Calculated properties

| Compound | Space group | System | Theory | Remark | Result |
|---|---|---|---|---|---|
| anatase TiO2 supercell of 16 formula units with 1 Er substituting for Ti and 1 F for O | - | stress-free Pm cell, most stable ordering found, in the frame of the ideal anatase cell with a ≤ b | PBEsol on r²SCAN+rVV10 geometries | this method missed its lab check | optical permittivity along a 6.31; optical permittivity along b 6.51; optical permittivity along c 5.94 |
| clean (110) surface of tungsten | - | reacted PCl3 (split into P (on W) and 3 × Cl (on W)), adsorption density 0.88 nm⁻² | r²SCAN on r²SCAN+rVV10 geometries | other products may be lower | work function with the adsorbate 4.67 eV |
| HZO (HfZrO4) | No. 7 | titanium-yttrium pair (Ti_Hf–Y_Zr), polar orthorhombic phase, Hf and Zr in alternate (001) planes, charge 0, spin 1/2, about C1 symmetry, nucleus: O with 1 Ti at 2.03 Å, 1 Hf at 2.11 Å, 1 O at 2.23 Å and 1 Y at 2.38 Å, with the most spin | HSE | a lower, rearranged state exists | net p spin on the atom (in its PAW sphere) 0.420 electrons |
| CCC adsorbed on Al-terminated D023-ZrAl3(110) | - | - | r²SCAN+rVV10//rev-vdW-DF2 | the same calculation in rev-vdW-DF2 missed its lab check | formation energy (against CH4(g) and H2(g)) 4.78 eV |
| bimolecular gas-phase insertion step SiCl2 + MoBr4 → Mo(SiBrCl2)Br3 | - | - | PW6B95-D3(BJ) on a saddle from the learned potential OrbMol-v2 | not checked against measurements; DFT didn't confirm this saddle | transition-state electronic energy relative to the separated reactants (triplet path, step 2 of 2) -95.4 kJ/mol |
| gaseous GeH2(C2H4) | - | name: (ethylene)dihydridogermanium | G0W0@ωB97X-D3(BJ)//ωB97X-D3(BJ) | - | binding energy of occupied level 7 (counted from the highest, with levels of like energy grouped) 17.0 eV |
| loss of one H atom from adsorbed CH2CN to the Al/Ru-terminated RuAl(110) surface, leaving CHCN* and H* | - | - | RPBE//rev-vdW-DF2 | - | activation barrier from the adsorbed reactant 0.87 eV |
| m-hafnium oxide | - | nickel interstitial (Ni_i), total spin moment of 1 μB in the -1 charge state and 0 μB in the -2 charge state | r²SCAN | one charge is never the lowest (negative U); such values missed their lab check | relaxation energy (charge -1, from the geometry of charge -2) 1.63 eV |
| clean rutile SnO2(110) | - | ordered monolayer of the amine C12H27N (R-NH2 → RNH2*, R = dodecyl), areal density 3.11 nm⁻², 2-molecule supercell | rev-vdW-DF2 | this kind of calculation missed its lab check; sensitive to the slab's thickness; such changes were mostly too negative | change in work function on coating (the step in the vacuum level, with no band bending) -2.45 eV |
| silicon carbide (SiC) | No. 216 | vanadium replacing silicon at the carbon core of the Lomer edge dislocation, Burgers vector 1/2⟨110⟩, line along ⟨110⟩, glide plane (001), core structure: 5/7 ring, one defect per 12.3 Å of line | r²SCAN | this method missed its lab check in Si; may be much too strong, as the cell's other dislocations add to the shear; the crystal between the cell's cores is strongly sheared | binding energy to the dislocation (positive if they attract, Fermi level at mid-gap, charge 0 at the core and +1 in the bulk) 0.78 eV; binding energy to the dislocation (positive if they attract, charge +1) 0.49 eV; binding energy to the dislocation (positive if they attract, charge 0) 0.99 eV |
| bare Al(111) | - | Cl atom (in BCl2; bonded to B, and to Al of the surface) of the adsorbed product of the step BCl3 → BCl2* + Cl*, coverage 0.91 per nm² | PBEsol ΔSCF on r²SCAN+rVV10 geometries | not checked against measurements; the product may have lower forms | core-level Cl 2p3/2 binding-energy shift (relative to Cl bonded to B in gaseous BCl3, after adding the adsorbate-free surface's work function) -3.26 eV |
| the reaction Ir(Me-amd)(CO)2* → Ir(CH3NC(CH3)NCH2)(CO)2* + H* on Ir(111) precovered with 7.4 O per nm² | - | 1.61 nm² cell, Me-amd: N,N'-dimethylacetamidinate | rev-vdW-DF2 | this method missed its lab check on clean surfaces' barriers | activation barrier from the adsorbed reactant 0.63 eV; energy of the transition state relative to the gas-phase reactant -1.64 eV; energy of the transition state less that on the clean surface, both relative to the gas 1.28 eV |
| interstitial O near the SiO2/Al0.25Ga0.75N interfaces on both polar faces | - | 0.5 Å into the amorphous SiO2 from interface 2, the N face, (000-1), of Al0.25Ga0.75N against SiO2, bonded to 1 Ga + 1 Si at charge +2, bonded to 1 Ga + 1 Si at charge -2 | HSE | one site in one model; the defect moves or rebonds away from this site; this method missed its lab check | isotropic O-17 hyperfine coupling of the atom with the most spin (charge state +1) -55.5 MHz |
| wurtzite gallium nitride | - | calcium-silicon pair (Ca_Ga–Si_Ga), charge 0, C1 symmetry, local vibrational mode: the 3rd highest of 9, mainly a stretch of N-Si | r²SCAN | may lie within the host's longitudinal optical band | share of the mode's kinetic energy (on an N 1.79 Å from the defect's Si) 0.48; share of the mode's kinetic energy (on the defect's Si) 0.14; share of the mode's kinetic energy (on a nearby N) 0.07; share of the mode's kinetic energy (on an N 1.80 Å from the defect's Si) 0.03 |
| sixfold-coordinated site on the α-AlF3 (01-12) surface | - | reaction AlBr* + F* + SiBr4(g) → AlBr2* + SiFBr3(g) at a top Al atom (originally bonded to 6 F), 1.92 nm² supercell | ωB97M-V//r²SCAN+rVV10 | not checked against measurements; a state may be metastable | reaction energy of the ligand's uptake 0.32 eV |
| titanium carbide (TiC) | No. 225 | V_Ti–N complex, 5 Ti neighboring N, with off-lattice displacement of host C | r²SCAN | - | shortest N-Ti distance 2.04 Å; distance of N from the nearest ideal C site (a vacated one) 0.17 Å; distance of N from the nearest vacated Ti site 2.3 Å |
| hydroxyl-covered (0001) face of alpha-Al2O3 bearing 15.3 bridged OH groups per square nanometre | - | C atom (in a molecule with no bond to the surface; bonded to H, C and 2 Co) of intact adsorbed dicobalt hexacarbonyl tert-butylacetylene, adsorption density 0.73 nm⁻² | PBEsol ΔSCF on r²SCAN+rVV10 geometries | not checked against measurements | core-level C 1s binding-energy shift (relative to C bonded to H, C and 2 Co in gaseous CCTBA) -1.25 eV |
| the aqueous conversion of [As(H2SiO4)(OH)2]⁻ (trigonal pyramidal, singlet, ligand bound by 1 O, protonated at O ×2) to [AsO(H3SiO4)(OH)]⁻ (trigonal pyramidal, singlet, ligand bound by 1 O, protonated at O ×3) | - | balanced by liquid water; ligand, in any protonation state: silicate | r²SCAN-D4/SMD//B3LYP-D4 with no outer waters | not checked against measurements | standard Gibbs energy change at 25 °C -5.5 kJ/mol |
| H loss from adsorbed SiH3Cl to give SiH2Cl* and H* on the Ni/Si termination of NiSi(111) after preadsorption of 8.6 CO/nm² | - | supercell area of 1.16 nm² | rev-vdW-DF2 | this method missed its lab check on clean surfaces' barriers; the surface itself rearranges; the layer rearranges into a higher form than its reference, and a lower one may exist | reverse activation barrier from the separately adsorbed products 1.32 eV |
| gas-phase formation of RuCl2F2 and HCl from RuCl3F and HF by protonolysis | - | - | ωB97X-D3(BJ) | a ground state's spin is unsure | activation entropy at 298 K and 1 bar (from separated reactants, quintet path) -131.7 J/(mol K); zero-point contribution to the activation enthalpy (from separated reactants, quintet path) -3.9 kJ/mol |
| amorphous Ga2O3 | - | O atom (bonded to 3 Ga; 2.99 Å from the defect) at an O vacancy holding one H (charge -1; as H on metal; the missing O was bonded to 3 Ga; nearest metals Ga at 1.5 Å, Ga at 1.7 Å, Ga at 2.0 Å, Ga at 3.1 Å and Ga at 3.3 Å) | HSE06 on r²SCAN geometries | such values missed their lab check; a learned potential made the glass; metals trap two of the electrons | quadrupole coupling C_Q of ¹⁷O 5.36 MHz |
| amorphous oxide of Ga and Zn in the atomic ratio 5:1 | - | H atom (neighbours Ga at 1.55 Å (which has 4 O); nearest O at 2.67 and 2.69 Å) at interstitial H (charge -1; as H on metal; nearest metals Ga at 1.6 Å, Ga at 2.7 Å, Ga at 3.2 Å, Ga at 3.2 Å and Zn at 3.4 Å) | r²SCAN | such values missed their lab check, which had only other elements; a learned potential made the glass; usually not the lowest form at this charge; includes a lasting rearrangement of the glass | quadrupole coupling C_Q of ²H 0.077 MHz; field-gradient asymmetry η 0.07 |
| the aqueous cleavage of the Si-Si bond of SiH2-Si on an edge of a ten-atom cage cut from silicon and capped with H, as on a (100) face (a cluster model of silicon) by F⁻ with NH4⁺ | - | 3 further explicit waters, etchant at 1 mol/L, its parts already together, associative path | PBE0-D3(BJ)/SMD//B3LYP-D4 | this method missed its lab check; the change with temperature is unreliable | log10 of the Eyring rate per bond in s⁻¹ (80 °C, 1 mol/L of preassociated etchant) -4.1 |
| [MoO2(C3H3O4)2(H2O)] = [MoO2(C3H2O4)(C3H3O4)(H2O)]⁻ + H⁺ in aqueous solution | - | ligand, in any protonation state: malonate | r²SCAN-D4/SMD//B3LYP-D4 with 12 explicit outer waters | the same calculation in ωB97M-V/SMD missed its lab check; the method's mean absolute error on like measurements is 2.6 log units; a species often fell apart among outer waters | pKa at 25 °C 2.4 |
| H-covered Si(111) | - | reaction SiH3CH3(g) + H* → SiH2CH3* + H2(g) (exchange with a surface group; the two bonds swap partners) at a surface Si atom, 1.15 nm² cell | rev-vdW-DF2//r²SCAN+rVV10 | not checked against measurements | adsorption energy before reaction (negative if bound) -0.18 eV; reaction energy (from the separated reactants to the separated products) -0.26 eV; reaction energy (from the separated reactants to the adsorbed products, before desorption) -0.30 eV; desorption energy of the gaseous product 0.04 eV |
| β-Si3N4(0001) with surface densities of 6.0 nm⁻² for NH2 and 6.0 nm⁻² for NH | - | band of the N-H stretch of hydrogen-bonded NH2 bonded to Hf and Si (the higher in wavenumber of 2 such; one mode per cell) at the reacting site before the step N-H* + N-Hf(NH2)3* → (N)2Hf(NH2)2* + NH3 (earlier: HfCl4 binds at N-H and loses Cl as HCl, then NH3 replaces the grafted group's Cl with NH2, releasing HCl (three times)), 1.5 nm² surface cell | GGA-PBEsol | - | mean length of the stretching bonds 1.042 Å |
| TaN | P-6m2 | La migration by the vacancy mechanism, on Ta's site, paired with a vacancy of Ta, rich limits set by the pure elements or spontaneous vacancies, ignoring other compounds | PBEsol on r²SCAN geometries | the same calculation in r2SCAN missed its lab check; may not be converged with the cell's size; a structure wasn't relaxed in its final electronic state; diffusion in real samples may be far faster | activation energy of diffusion with equilibrium vacancies (Ta-rich) 6.12 eV; activation energy of diffusion with equilibrium vacancies (N-rich) 3.45 eV |
| (100)-oriented HfF4 surface | - | top Hf atom (originally bonded to 6 F) carrying 1 DME (DME = 1,2-dimethoxyethane), 1.52 nm² supercell | r²SCAN+rVV10 | - | Bader charge of the Hf atom 2.93 e; total Bader charge of the ligands 0.21 e; outward displacement of the Hf atom -0.24 Å; length of the Hf atom's shortest bond to the surface 2.04 Å; number of the Hf atom's remaining bonds to the surface 6 |
| the gas-phase oxidative addition RhCp + H2S → RhHCp(SH) | - | - | ωB97M-V//ωB97X-D3(BJ) | this method missed its lab check on transition metals' reaction enthalpies | reaction enthalpy at 298 K -176.2 kJ/mol; Gibbs energy of reaction at 100 °C and 1 bar -117.9 kJ/mol; Gibbs energy of reaction at 200 °C and 1 bar -101.8 kJ/mol; Gibbs energy of reaction at 300 °C and 1 bar -85.9 kJ/mol; Gibbs energy of reaction at 400 °C and 1 bar -70.1 kJ/mol |
| (01-12)-oriented InF3 surface | - | ligand transfer F* + NbCl5 → Cl* + NbFCl4, which hands Cl to a top In atom (originally bonded to 6 F), 1.17 nm² supercell | r²SCAN+rVV10 | not checked against measurements | adsorption energy before reaction (negative if bound) -1.63 eV; reaction energy (from the separated reactants to the separated products) -0.56 eV |
| Fe_Ti–V_O defect dipole at a (100) 180° ferroelectric domain wall in tetragonal BaTiO3 | - | biaxially clamped to SrTiO3 along a and b, one defect of charge +1 per 65 Å² of wall, on sites (0.5, 0.5, 0.5) and (0, 0.5, 0.5) of the nonpolar prototype cell, wall translated as a flat plane | r²SCAN on r²SCAN+rVV10 geometries | not checked against measurements; uncorrected for its images' field, which can attract the wall | barrier for the wall to step through the defect (easier direction) 0.191 eV; barrier for the wall to step through the defect (harder direction) 0.221 eV; highest overall climb for the wall to pass the defect (easier direction) 0.377 eV; highest overall climb for the wall to pass the defect (harder direction) 0.387 eV |
| (OH + H)/Ge(100)-(2×1) (one pair on each dimer, every OH on the same side of the row) | - | etch step (*Ge)2(*GeH)Ge(OH) + HBr(g) → (*Ge)2GeBr(OH) + *GeH2 (HBr breaking the Ge-Ge dimer bond), Ge with initial-state bonds to O at 1.80 Å and to Ge at 2.44, 2.45 and 2.51 Å, 2.51 Å bond cleaving, in a 1.28 nm² cell | rev-vdW-DF2//r²SCAN+rVV10 | r2SCAN+rVV10 missed its lab check on barriers; a higher saddle may lie on the way | transition-state energy (relative to the separated reactants) 0.52 eV; reverse barrier 1.33 eV |